First-principles data

1. hydroxylated α-cristobalite SiO₂(101) (single silanols, 4.9 OH/nm²), reaction O-Ta(NMe2)4* → O-TaH(NMe2)3* + MeN=CH2 (β-hydride elimination; following O-H* + Ta(NMe2)5 → O-Ta(NMe2)4* + HNMe2; the grafted Ta is bonded to one O of the surface), periodic cell with a 1.63 nm² cross section: r2SCAN+rVV10 (remark: the saddle may be that of another motion; so low a frequency is only rough) lower bound on the transition state's imaginary frequency 176 cm-1
2. perovskite CaTiO₃ with 1 Ca replaced by Zn in a supercell of 8 formula units, σ = 0, SG Pm, a_pc ≤ b_pc ≤ c_pc: LDA (remark: the same calculation in r2SCAN+rVV10 missed its lab check; the perovskite cell's tilts and polarity may come from its cation order; the cell is polar, so this may be a frozen ferroelectric's response) soft-mode frequency along a 126 cm-1, soft-mode frequency along b 131 cm-1, soft-mode frequency along c 238 cm-1, soft-mode share of the ionic permittivity along a 0.30, soft-mode share of the ionic permittivity along b 0.24, soft-mode share of the ionic permittivity along c 0.17
3. ferroelectric orthorhombic hafnium oxide, Al–vacancy complex (AlHf–VO), charge 0, spin 1/2, on the O site with 4 Hf at a mean 2.18 Å, about C1 symmetry, nucleus: Al with 6 O at 1.91 to 2.12 Å, part of the defect, 3.77 Å from the atom with the most spin: PBEsol on HSE06 geometries (remark: the electron may be partly the host's own) quadrupole coupling eQVzz/h of ²⁷Al -3.41 MHz, net spin on the atom (in its Voronoi cell) 0.003 electrons
4. amorphous In-Ga-Zn oxide (In:Ga:Zn = 2:1:2), In atom (with a share of the trapped electrons; neighbours O at 2.10, 2.15, 2.32 and 2.49 Å; nearest metal Zn at 2.54 Å; 1.97 Å from the defect) at an O vacancy with one H 2.2 Å away (charge -1; as H on metal; the missing O was bonded to 2 In and 1 Zn; the metals nearest to the vacant site are Zn at 1.7 Å, In at 2.0 Å, In at 2.4 Å, Zn at 2.9 Å and Ga at 3.5 Å): r2SCAN (remark: a learned potential made the glass; metals trap two of the electrons, and in HSE06 such forms are almost never as stable as charge +1) gain of s electrons in the atom's sphere (relative to the same atom without the defect) 0.21
5. cyclo[CH₂CH₂CH₂CH₂CH₂]* → cyclo[CH₂CH₂CH₂CH₂CH]* + H* on Ir(100): rev-vdW-DF2 (remark: not checked against measurements) reaction energy (each species adsorbed separately) -0.41 eV
6. surface obtained by adding 13.5 F atoms per nm² to pristine Si(100) with tilted dimers in p(2×2) order, one impact of a neutral 25 eV He atom, impinging normally, impact parameters 0.72 Å (F, 1.0 Å above the top) and 1.81 Å (Si, 0.2 Å below the top), slab 0 K, at the peak-force instant for the projectile: PBEsol on r2SCAN geometries (remark: not checked against measurements; one trajectory, not a mean) potential energy (relative to the slab at rest and the projectile far away) 14.46 eV
7. Ru(0001), with a quarter layer of O in hcp hollows (2×2), C atom (bonded to 2 H, N and C; one of 2 alike) of intact adsorbed HNEt2, coverage 0.99 per nm²: r2SCAN on r2SCAN+rVV10 geometries Bader charge of C (ground state) 0.33 e, Bader charge of C (with the core hole, counting its charge) -0.78 e, adsorbate's gain of Bader electrons with the core hole (which overstates the charge transfer) 0.32
8. the reaction CH3* → CH2* + H* on Si/Ti-terminated Ti5Si3(0001): optB88-vdW//rev-vdW-DF2 (remark: the same calculation in rev-vdW-DF2 missed its lab check; the program warned about an electronic state) activation barrier from the adsorbed reactant 1.14 eV
9. a-In–Ga–Zn–O with cation ratio In:Ga:Zn = 3:1:2, hydroxyl's O at an O vacancy holding two H (charge +2): LAK ΔSCF on r2SCAN geometries (remark: a learned potential made the glass; without the cell's charged background, about 0.2 eV higher per unit of positive charge; some sites include a lasting rearrangement of the glass) core-level O 1s binding-energy shift (relative to its element's mean in the defect-free film, mean over 7 sites) 1.61 eV, core-level O 1s binding-energy shift (relative to its element's mean in the defect-free film, lowest of 7 sites) 1.31 eV, core-level O 1s binding-energy shift (relative to its element's mean in the defect-free film, highest of 7 sites) 2.25 eV
10. Cr on free-standing pristine 1L h-BN under +2% biaxial strain (tensile): r2SCAN+rVV10 (remark: not checked against measurements; assumes that the spin changes freely) barrier to pass through the sheet from where it lands 5.59 eV
11. a-In–Ga–Zn–O with cation ratio In:Ga:Zn = 1:3:6, O atom (bonded to 1 In and 3 Zn at 1.98 to 2.15 Å), defect-free quenched configuration #8: LAK on r2SCAN geometries (remark: such values missed their lab check; a learned potential made the glass) quadrupole coupling C_Q of ¹⁷O 1.73 MHz
12. Sb-for-S substitution in a freestanding monolayer of GaS: dielectric-dependent range-separated hybrid r2SCAN (remark: such values missed their lab check) transition level above valence band (+1/0) 0.71 eV, transition level below conduction band (+1/0) 3.58 eV, transition level relative to the vacuum level (+1/0) -6.63 eV, transition level above valence band (0/-1) 1.81 eV, transition level below conduction band (0/-1) 2.48 eV, transition level relative to the vacuum level (0/-1) -5.53 eV